Simulation summary

- hydroxylated α-Al2O3(0001), with 15.3 bridging OH per nm², Ru atom (in a molecule with no bond to the surface; bonded to 10 C) of intact adsorbed (benzene)(1,3-cyclohexadiene)ruthenium, coverage 0.73 per nm²: r2SCAN ΔSCF on r2SCAN+rVV10 geometries (remark: not checked against measurements; less sure for a transition metal in a compound) core-level Ru 3d5/2 binding-energy shift (relative to Ru bonded to 10 C in gaseous Ru(C6H6)(chd)) -0.92 eV, initial-state part of the Ru 3d5/2 shift (relative to Ru bonded to 10 C in gaseous Ru(C6H6)(chd)) -0.23 eV, final-state (screening) part of the Ru 3d5/2 shift (relative to Ru bonded to 10 C in gaseous Ru(C6H6)(chd)) -0.69 eV
- anion-substituted WZ Zn0.67Mg0.33O ([S] = 4.17% of anions), σ = 0, Zn32Mg16O46S2 SQS (one configuration), homogeneous P reversal, wurtzite → h-BN-like → inverted wurtzite: DFT-LDA (remark: not checked against measurements) polarization reversal barrier 74.7 meV per formula unit, total energy change on polarization reversal with the dopant configuration frozen 9.3 meV per formula unit, Ps along c (ΔP/2) 82.9 μC/cm2
- α-quartz SiO2, pair made of a Mg-on-Si substitution and a S-on-O substitution, energetically preferred configuration in each charge state: hybrid DFT (HSE06) (remark: not checked against measurements) Ω_rel at q = 0 7.8 Å^3, rate of change of formation energy with (001) in-plane biaxial tensile strain at charge 0 13 meV/%, rate of change of the formation energy with uniaxial-stress tensile strain along [100], q = 0, lowest value over orientations -74 meV/%, dE_f/dε for uniaxial stress ∥ [100] (ε > 0 in tension, q = 0, max. over orientations) 70 meV/%
- Ru(0001) (clean), band of the Ti-Cl stretch of Cl bonded to Ti (mixed with the symmetric Ru-Ti stretch of Ti bonded to Cl and three Ru; one mode per cell) at the reacting site after the step TiCl2* → TiCl* + Cl* (earlier: TiCl4 dissociates at its bond to Cl, then the fragment gives Cl to the face), in-plane cell area of 1.0 nm²: r2SCAN+rVV10 (remark: such values missed their lab check in r2SCAN+rVV10; the product may have lower forms) harmonic normal-mode frequency 455 cm⁻¹
- ZnInGaO4 [R3m], Zr on In's site, ordered model, charge +1, no free-carrier scattering, 1e20 defects/cm³: HSE06 (partly with r2SCAN force constants) + T-matrix and Boltzmann transport (remark: the same calculation in r2SCAN missed its lab check on dopants that give free carriers; the defect's scattering is probably a little low; the change in the bonds probably reaches beyond the atoms calculated; the real, disordered material conducts heat much less well) mean phonon-defect scattering rate τ⁻¹ at a frequency of 0.5 THz 0.0092 ns⁻¹, mean phonon-defect scattering rate τ⁻¹ at a frequency of 1 THz 0.17 ns⁻¹, mean phonon-defect scattering rate τ⁻¹ at a frequency of 2 THz 4.7 ns⁻¹
- 4H-SiC [P63mc], As on Si's site next to Si on C's site, 4H polytype, charge 0, spin 1/2, on the hexagonal site of C and the quasi-cubic site of Si, about Cs symmetry, nucleus: Si with 3 Si at 2.16 to 2.18 Å and 1 As at 2.21 Å, part of the defect, 2.21 Å from the atom with the most spin: hybrid DFT (HSE06) (remark: this charge is never the stable one; rough, as it's sensitive to the k-mesh; the isotropic part lacks core polarization) isotropic ²⁹Si hyperfine parameter A_iso -24.3 MHz, anisotropic ²⁹Si hyperfine constant b (A∥ = a + 2b) -1.24 MHz
- H-free amorphous silicon oxycarbide with 9 at.% C (Si42C10O64 model), reaction Si-C + H2S → Si-SH + H-C of one molecule with one Si-C bond, at one 2.05 Å bond picked for a low transition state, with the attacked Si bonded to 2 O and 2 C, and the leaving C to 4 Si at angles of 100°, 101° and 113° to the bond, in the product: r2SCAN+rVV10 (remark: the glass is a bond-switching model) net Bader charge of the silicon atom under attack 2.88 e, Bader charge on the leaving C atom -2.12 e, AIM charge on the sulfur atom from the reactant molecule -0.57 e, q_Bader(transferred H) 0.02 e
- uncoated AlN(10-10) substrate, ordered monolayer of the amine C10H6F17N (R-NH2 → RNH2*, R = 1H,1H,2H,2H-perfluorodecyl), 2.59 × 10¹⁴ molecules/cm², 2 per cell: r2SCAN+rVV10 on rev-vdW-DF2 geometries (remark: not checked against measurements; protons moved, so the layer isn't quite the equation's product) per-molecule reaction energy ΔEr (from the uncoated surface and gaseous reactant, ΔEr < 0 favorable) -3.64 eV
- reaction 3 Rh(Me-amd)(CO)2(g) + 2 Si2H6(g) → Rh3Si4(s) + 3 CH3NCCH2(g) + 3 HCN(g) + 6 CO(g) + 21/2 H2(g), Me-amd: N,N'-dimethylacetamidinate: ωB97M-V with measured sublimation enthalpies and rev-vdW-DF2's formation energy of the solid (remark: this method missed its lab check) ΔH_rxn(298 K) 3.15 eV
- interstitial H near the interface of amorphous Y2O3 on amorphous SiO2, 2.0 Å into the amorphous SiO2 from interface 1, bonded to 1 O at charge +1, bonded to 1 Si at charge -1: hybrid DFT (HSE06) (remark: one site in one model; includes a wider rearrangement of the stack; the H stays a proton, with its electrons on the stack's own atoms; not converged with the cell's size; this method missed its lab check) effective correlation energy U for defect charge q = 0 -3.40 eV
- bare Al(111), O atom (in C5H7CuO2; bonded to C, and to Al of the surface) of the adsorbed product of the step Cu(acac)2 → Cu(acac)* + acac*, coverage 0.91 per nm²: RPBE ΔSCF on r2SCAN+rVV10 geometries (remark: not checked against measurements; the product may have lower forms) EB(O 1s) + Φ(adsorbate-free surface) − EB(O 1s of O bonded to 2 H in gas-phase H2O) -4.05 eV
- NbOI2-type monolayer TaOBrI oriented with Br above and I below, zero polar displacement, variable-cell relaxed: DFT (PBEsol) (remark: not checked against measurements; it has no polar well) energy change on going from the polar form to this one 0.0 meV per 8-atom cell
- the reaction Rh(EtCp)(cod)* → Rh(cyclo[CH2CH2CHCHCH2CHCHCH])(EtCp)* + H* on Rh(111) precovered with 7.6 O per nm², 1.57 nm² cell, cod: 1,5-cyclooctadiene: optB88-vdW//rev-vdW-DF2 (remark: the same calculation in rev-vdW-DF2 missed its lab check on clean surfaces' barriers; the layer has a lower arrangement that the search missed; the layer rearranges into a higher form than its reference, and a lower one may exist; the search may have missed a lower arrangement of the layer; any barrier to entering the layer is left out) apparent activation barrier, referenced to the gas-phase reactant -0.57 eV
- interstitial H near the interface of Al2O3 on Ge(001), 0.2 Å into the Ge from interface 1, the upper (001) face of Ge against Al2O3, bonded to 1 O at charge +1, bonded to 1 Ge at charge -1, Fermi level at the VBM of Ge, against H2 molecules: hybrid DFT (HSE06) (remark: one site in one model; not converged with the cell's size; not checked against measurements) E_f (q = 0) 0.70 eV
- diffusion of subsurface O toward the Ni/Si-terminated NiSi(010) surface, b < a < c setting, least strongly bound O of an adlayer of 10.4 nm⁻² (6/cell), others kept on the surface, most stable subsurface site (≤ 2.15 Å deep) → most stable surface site: r2SCAN+rVV10 on rescaled rev-vdW-DF2 geometries (remark: not checked against measurements; a whole plane shifted sideways, so it may depend on the slab's size; metastable, as a structure with another adatom moved lies lower) overall activation energy (no ZPE) 1.23 eV
- V_Si defect near SiO2-covered Si(001) (model 3), 0.5 Å on the Si side of interface 1, site bonded to 4 Si atoms: hybrid DFT (HSE06) (remark: one site in one model; one charge is only metastable; includes a wider rearrangement of the stack; its rebonding leaves an atom further out short of a bond; this method missed its lab check) -1/-2 trap level above the valence band edge of amorphous SiO2 5.17 eV, E_CBM(a-SiO2) − ε(-1/-2) 2.30 eV
- missing O atom near the interface of a SiO2 film on GaN(1-100), 0.7 Å into the amorphous SiO2 from interface 1, at a site bonded to 1 Ga + 1 Si, Fermi level at the VBM of GaN, against O2 molecules: DFT (r2SCAN) (remark: one site in one model; not checked against measurements) E_f (q = +2) 3.71 eV, E_f (q = +1) 3.46 eV, E_f (q = 0) 4.12 eV
- amorphous In-Ga-Zn oxide (In:Ga:Zn = 4:1:1), O atom (bonded to 2 In and 1 Ga at 1.85 to 2.49 Å), defect-free, quenched sample 7: r2SCAN with semicore states (remark: such values missed their lab check; a learned potential made the glass) NQCC C_Q for ¹⁷O 4.18 MHz
- Si–O scission in SiF3-OH by H2PO4⁻(aq), 3 additional explicit water molecules, 1 M etchant, associative mechanism: ωB97M-V/SMD//B3LYP-D4 (remark: this method missed its lab check) electronic energy change on forming the reactant complex from the isolated reactants -48.4 kJ/mol, electronic energy of TS1 (Si–O bond formation) relative to the isolated reactants -41.5 kJ/mol, electronic energy of the first intermediate (adduct) relative to the separated reactants -80.9 kJ/mol, ΔE(TS2, H transfer) relative to separated reactants -45.9 kJ/mol, electronic energy ΔE of intermediate 2 (adduct) referenced to the free reactants -56.9 kJ/mol, electronic energy change from the separated reactants to transition state 3 (Si-O bond dissociation) -33.0 kJ/mol
- Si, pair made of substitutional B and substitutional Pt, net spin moment: 0 μB for charge +1, 1 μB for charge 0: DD-r2SCAN (remark: such values missed their lab check) classical (Franck-Condon) emission energy for radiative electron capture at charge +1 0.80 eV, vertical absorption energy for exciting an electron from the defect at charge 0 to the conduction band 0.95 eV, vertical transition energy for radiative hole capture, initial charge state 0 0.20 eV, vertical photoionisation energy for hole release from charge state +1 0.35 eV
- p(2×2) asymmetric-dimer reconstruction of clean Ge(100), surface Ge atom (bonded to 3 Ge, and to N of the adsorbate; 0.5 Å below the adsorbate-free surface's top heavy atom; one of 2 alike) beside the adsorbed product of the step Ti(NMe2)4 → Ti(NMe2)3* + NMe2*, at a coverage of 0.78/nm²: r2SCAN+rVV10 (remark: the product may have lower forms) shortest Ge-Ge bond distance 2.45 Å, longest Ge–Ge bond 2.50 Å, r(Ge_surf–N_ads) 1.88 Å
- sphalerite (ZnS), Ge-on-Zn substitution, net spin moment: 0 μB for charge +2, 1 μB for charge +1: hybrid DFT (HSE06) (remark: such energies were too low in their lab check) classical (Franck-Condon) emission energy for radiative electron capture at charge +2 0.89 eV, vertical absorption energy for exciting an electron from the defect at charge +1 to the conduction band 2.52 eV, vertical transition energy for radiative hole capture, initial charge state +1 0.86 eV, vertical photoionisation energy for hole release from charge state +2 2.49 eV
- planar-constrained hexagonal h-AlN with 25% of the cations replaced by Be and 25% by Si, zero stress, one Al24Be12Si12N48 special quasirandom structure (SQS): DFT (PBEsol) (remark: the same calculation in HSE06 missed its lab check) calculated band gap Eg (counting any defect levels) 2.0 eV
- migration of the cyclic ligand from Ti(cyclo[CCHCHCHCH])* onto the Si/Ti-terminated Ti5Si3(0001) surface, leaving a bare Ti adatom: harmonic transition-state theory on rev-vdW-DF2 (remark: this method missed its lab check on barriers; the program warned about an electronic state; the saddle has no imaginary mode on a rigid slab) log10(kf/s⁻¹) at 200 °C 4.6, log10(kf/s⁻¹) at 300 °C 6.0, log10(kf/s⁻¹) at 400 °C 6.9, log10 of the reverse rate coefficient in s⁻¹ per surface site at 300 °C, for unit coverages of the reacting species 8.7
- Si(OSiH3)F2-OSiH3 cluster (model for SiO2) at the second transition state of aqueous Si-O bond cleavage by acid hydrolysis with H3O⁺, 2 further explicit waters, etchant at 1 mol/L, associative path; at this point: H transfer: ωB97M-V/SMD//B3LYP-D4 Si-O WBO (bond to leaving group) 0.73, IAO charge on the central Si atom 2.00 e, IAO partial charge of the leaving oxygen atom -1.02 e
- bixbyite In2O3, pair made of a Mo-on-In substitution and F at an interstitial site, charge 0, spin 1, on the In site with 6 O at a mean 2.19 Å, about C1 symmetry, nucleus: O with 1 Mo at 1.96 Å and 2 In at 2.10 to 2.17 Å, 1.96 Å from the atom with the most spin: PBEsol on HSE06 geometries isotropic hyperfine interaction with the oxygen-17 nucleus -1.85 MHz, ¹⁷O dipolar hyperfine coupling T (A∥ = a_iso + 2T) -2.56 MHz, quadrupolar coupling constant χ of oxygen-17 3.59 MHz, net spin within the atom's Voronoi cell 0.039 electrons
- hydroxylated β-Ga2O3(010), with 5.8 terminal OH and 5.8 bridging OH per nm², surface O atom (bonded to 2 H and Ga; donating an H bond to O; 0.2 Å below the adsorbate-free surface's top heavy atom) beside reacted HCOOH (split into CHO2 (on Ga) and H (on O)), coverage 0.73 per nm²: HSE06 ΔSCF on r2SCAN+rVV10 geometries (remark: its lab check passed, but had no case like this; other products may be lower) EB(O 1s) (adsorbate-free surface E_vac = 0, calibrated to one experimental line) 538.55 eV, oxygen 1s core-electron binding energy shift (ΔCEBE) from the same level in the substrate 2.80 eV
- amorphous In-Zn-O with In:Zn = 5:1, O atom (bonded to 4 In; 3.10 Å from the defect) at an O vacancy (charge 0; the missing O was bonded to 3 In; nearest metals In at 1.7 Å, In at 1.8 Å, In at 2.1 Å, In at 3.5 Å and In at 3.8 Å): DFT (r2SCAN) (remark: not checked against measurements; a learned potential made the glass; it may ionize in a larger cell; with the core hole its sign may differ) O 1s binding energy shift without final-state effects, relative to the O average in the defect-free film -0.24 eV, initial-state ΔBE(O 1s) vs. the same atom without the defect 0.07 eV
- baddeleyite-type HfO2, pair made of an In-on-Hf substitution and an In-on-Hf substitution, energetically preferred configuration in each charge state: hybrid DFT (HSE06) (remark: the pair may not be bound; not checked against measurements) relaxation volume in charge state -2 with the Fermi level at the valence band maximum 7.6 Å^3, relaxation volume (charge state -2, electron reservoir at the CBM) 7.5 Å^3, strain derivative of the defect formation energy, dE_f/dε, for biaxial tension in the (001) plane, q = -2, EF at the VBM -161 meV/%, ∂E_form/∂ε for [100] uniaxial loading with free lateral relaxation, tensile strain positive, charge -2, Fermi energy at the VBM -115 meV/%
- vacancy-mediated diffusion of substitutional S paired with a vacancy on the Rh sublattice along the Σ3 (111)[1-10] symmetric tilt boundary of CsCl-type RhAl: DFT (PBEsol) (remark: not checked against measurements) defect segregation energy with respect to bulk RhAl (negative = bound) -1.79 eV
- rutile TiO2, clean (110) surface, ordered monolayer of the carboxylic acid C13H23F3O2 (R-COOH → RCOO* + H*, R = 12,12,12-trifluorododecyl, H* on a surface anion), 3.49 × 10¹⁴ molecules/cm², 2 per cell: rev-vdW-DF2 (remark: this kind of calculation missed its lab check; sensitive to the slab's thickness; such tilts were far too large) mean chain tilt from the substrate normal 49.5 deg
- dissociation of adsorbed CH3CHCH3 into adsorbed CH3CHCH2 and H on Si/Ti-terminated C54 TiSi2(131) (a < b < c setting): RPBE//rev-vdW-DF2 intrinsic activation energy of the surface step, from the adsorbed reactant 0.71 eV